[harmonic transition-state theory on r2SCAN+rVV10//rev-vdW-DF2] elementary step *Zn(acac) → *Zn + *acac over Rh(111), acac: acetylacetonate (remark: the same calculation in rev-vdW-DF2 missed its lab check on barriers; the slab's lower magnetic state isn't used): log10 of the rate constant of the forward reaction in s⁻¹ at 200 °C = 7.6, log10 of the rate constant of the forward reaction in s⁻¹ at 300 °C = 8.4, log10 of the rate constant of the forward reaction in s⁻¹ at 400 °C = 9.0, common logarithm of the rate constant of the back reaction in s⁻¹ per site, at 300 °C and unit coverages = 9.8
[harmonic transition-state theory on rev-vdW-DF2] reaction SiN* → N* + Si* on Si-terminated MnP-type RhSi(011) (axes b < a < c) (remark: this method missed its lab check on barriers): log10 of the rate constant of the forward reaction in s⁻¹ at 200 °C = -0.2, log10 of the rate constant of the forward reaction in s⁻¹ at 300 °C = 2.1, log10 of the rate constant of the forward reaction in s⁻¹ at 400 °C = 3.7, common logarithm of the rate constant of the back reaction in s⁻¹ per site, at 300 °C and unit coverages = 9.0
[harmonic transition-state theory on rev-vdW-DF2] dissociation of adsorbed BH₂N(CH₃)₂ into adsorbed BHN(CH₃)₂ and H on Mo(321) (remark: this method missed its lab check on barriers): log10 of the rate constant of the forward reaction in s⁻¹ at 200 °C = 12.2, log10 of the rate constant of the forward reaction in s⁻¹ at 300 °C = 12.4, log10 of the rate constant of the forward reaction in s⁻¹ at 400 °C = 12.6, common logarithm of the rate constant of the back reaction in s⁻¹ per site, at 300 °C and unit coverages = 7.3, log10 of the reactive uptake coefficient per gas-surface collision at T = 300 °C = 0.0
[harmonic transition-state theory on optB88-vdW//rev-vdW-DF2] dissociation of adsorbed CH₄ into adsorbed CH₃ and H on Ru(0001) (remark: the same calculation in rev-vdW-DF2 missed its lab check on barriers): log10 of the rate constant of the forward reaction in s⁻¹ at 200 °C = 4.6, log10 of the rate constant of the forward reaction in s⁻¹ at 300 °C = 5.7, log10 of the rate constant of the forward reaction in s⁻¹ at 400 °C = 6.5, common logarithm of the rate constant of the back reaction in s⁻¹ per site, at 300 °C and unit coverages = 5.0, log10 of the reactive uptake coefficient per gas-surface collision at T = 300 °C = -5.3
[harmonic transition-state theory on optB88-vdW//rev-vdW-DF2] the reaction SiBr* → Br* + Si* on Mo/Si-terminated tetragonal MoSi2(110) (remark: the same calculation in rev-vdW-DF2 missed its lab check on barriers): log10 of the rate constant of the forward reaction in s⁻¹ at 200 °C = 12.2, log10 of the rate constant of the forward reaction in s⁻¹ at 300 °C = 12.3, log10 of the rate constant of the forward reaction in s⁻¹ at 400 °C = 12.3, common logarithm of the rate constant of the back reaction in s⁻¹ per site, at 300 °C and unit coverages = 8.3
[harmonic transition-state theory on optB88-vdW//rev-vdW-DF2] the reaction cyclo[CH(SiCl)CHCHCHCH]* → (Cp)* + SiCl* on Si-terminated CoSi2(111) (remark: the same calculation in rev-vdW-DF2 missed its lab check on barriers): log10 of the rate constant of the forward reaction in s⁻¹ at 200 °C = 3.0, log10 of the rate constant of the forward reaction in s⁻¹ at 300 °C = 4.9, log10 of the rate constant of the forward reaction in s⁻¹ at 400 °C = 6.2, common logarithm of the rate constant of the back reaction in s⁻¹ per site, at 300 °C and unit coverages = 6.0
[harmonic transition-state theory on RPBE//rev-vdW-DF2] IrF₆* + H* -> IrF₅* + HF* on Ir (211) (remark: only an estimate, as no saddle converged): 200 °C forward rate constant per site at unit coverages, log10(k/s⁻¹) = 1.1, 300 °C forward rate constant per site at unit coverages, log10(k/s⁻¹) = 3.5, 400 °C forward rate constant per site at unit coverages, log10(k/s⁻¹) = 5.1, common logarithm of the rate constant of the back reaction in s⁻¹ per site, at 300 °C and unit coverages = -0.7
[harmonic transition-state theory on r2SCAN+rVV10//rev-vdW-DF2] the reaction NH3* → NH2* + H* on Al-terminated Al3Ti(110) (remark: the same calculation in rev-vdW-DF2 missed its lab check on barriers): log10 of the rate constant of the forward reaction in s⁻¹ at 200 °C = 0.7, log10 of the rate constant of the forward reaction in s⁻¹ at 300 °C = 2.7, log10 of the rate constant of the forward reaction in s⁻¹ at 400 °C = 4.1, common logarithm of the rate constant of the back reaction in s⁻¹ per site, at 300 °C and unit coverages = -0.5, log10 of the reactive uptake coefficient per gas-surface collision at T = 300 °C = -4.8
[harmonic transition-state theory on rev-vdW-DF2] N(CH₃)₂* decomposition to CH₃N* + CH₃* on an Al-terminated γ-TiAl(110) slab (remark: this method missed its lab check on barriers): log10 of the rate constant of the forward reaction in s⁻¹ at 200 °C = -5.5, log10 of the rate constant of the forward reaction in s⁻¹ at 300 °C = -2.1, log10 of the rate constant of the forward reaction in s⁻¹ at 400 °C = 0.2, common logarithm of the rate constant of the back reaction in s⁻¹ per site, at 300 °C and unit coverages = -9.1
[harmonic transition-state theory on r2SCAN+rVV10//rev-vdW-DF2] elementary step AlH(CH₃)* → AlH* + CH₃* on CoAl(110) with mixed Al/Co termination (remark: the same calculation in rev-vdW-DF2 missed its lab check on barriers; the slab's lower magnetic state isn't used): log10 of the rate constant of the forward reaction in s⁻¹ at 200 °C = -6.8, log10 of the rate constant of the forward reaction in s⁻¹ at 300 °C = -3.5, log10 of the rate constant of the forward reaction in s⁻¹ at 400 °C = -1.1, common logarithm of the rate constant of the back reaction in s⁻¹ per site, at 300 °C and unit coverages = 3.3
[harmonic transition-state theory on rev-vdW-DF2] the reaction SiCl2CH2CHCH2* → SiClCH2CHCH2* + Cl* on Ni-terminated δ-Ni2Si(100) (axes b < a < c) (remark: this method missed its lab check on barriers): log10 of the rate constant of the forward reaction in s⁻¹ at 200 °C = 9.6, log10 of the rate constant of the forward reaction in s⁻¹ at 300 °C = 10.2, log10 of the rate constant of the forward reaction in s⁻¹ at 400 °C = 10.5, common logarithm of the rate constant of the back reaction in s⁻¹ per site, at 300 °C and unit coverages = 10.3
[harmonic transition-state theory on r2SCAN+rVV10//rev-vdW-DF2] reaction SiH2I2* → SiH2I* + I* on Si-terminated PtSi(011) (axes b < a < c) precovered with 3.8 CH2CHCH2 per nm², lateral cell area: 1.58 nm² (remark: the same calculation in rev-vdW-DF2 missed its lab check on clean surfaces' barriers; the barrier may be too high, as the path starts above the reactants' lowest state): log10 of the rate constant of the forward reaction in s⁻¹ at 200 °C = 0.9, log10 of the rate constant of the forward reaction in s⁻¹ at 300 °C = 2.9, log10 of the rate constant of the forward reaction in s⁻¹ at 400 °C = 4.4, common logarithm of the rate constant of the back reaction in s⁻¹ per site, at 300 °C and unit coverages = -3.7, log₁₀ of the reaction probability per gas-surface collision at 300 °C, without blocking by the layer = -9.2
[harmonic transition-state theory on r2SCAN+rVV10//rev-vdW-DF2] reaction of Al(CH₃CH(CH₂)CH₃)3* with CuCl* to form Al(CH₃CH(CH₂)CH₃)3Cl* and Cu* on aluminum-terminated θ-CuAl₂(001) (remark: the same calculation in rev-vdW-DF2 missed its lab check on barriers; only an estimate, as no saddle converged; further bonds break past the saddle): 200 °C forward rate constant per site at unit coverages, log10(k/s⁻¹) = 1.0, 300 °C forward rate constant per site at unit coverages, log10(k/s⁻¹) = 2.8, 400 °C forward rate constant per site at unit coverages, log10(k/s⁻¹) = 4.0
[harmonic transition-state theory on r2SCAN+rVV10//rev-vdW-DF2] reaction cyclo[CH2CHCHCHCHCH]* → C6H6* + H* on N/Ti-terminated TiN(100) (remark: the same calculation in rev-vdW-DF2 missed its lab check on barriers): log10 of the rate constant of the forward reaction in s⁻¹ at 200 °C = 6.3, log10 of the rate constant of the forward reaction in s⁻¹ at 300 °C = 7.6, log10 of the rate constant of the forward reaction in s⁻¹ at 400 °C = 8.5, common logarithm of the rate constant of the back reaction in s⁻¹ per site, at 300 °C and unit coverages = 7.7
[harmonic transition-state theory on optB88-vdW//rev-vdW-DF2] reaction TaCp(CO)* → Ta(CO)* + (Cp)* on Si-terminated TaSi2(10-12) (remark: the same calculation in rev-vdW-DF2 missed its lab check on barriers; the surface itself rearranges; the barrier may be too low, as DFT didn't follow the whole path; a much lower path may exist; DFT didn't follow the whole path): log10 of the rate constant of the forward reaction in s⁻¹ at 200 °C = -22.9, log10 of the rate constant of the forward reaction in s⁻¹ at 300 °C = -16.5, log10 of the rate constant of the forward reaction in s⁻¹ at 400 °C = -12.0, common logarithm of the rate constant of the back reaction in s⁻¹ per site, at 300 °C and unit coverages = -3.6
[harmonic transition-state theory on rev-vdW-DF2] process Mo(NH₂)I₄(a) → Mo(HI)(NH)I₃(a) on a β-Mo₂N(001) slab terminated by Mo/N (remark: this method missed its lab check on barriers; only an estimate, as no saddle converged): log10 of the rate constant of the forward reaction in s⁻¹ at 200 °C = -2.0, log10 of the rate constant of the forward reaction in s⁻¹ at 300 °C = 0.9, log10 of the rate constant of the forward reaction in s⁻¹ at 400 °C = 3.0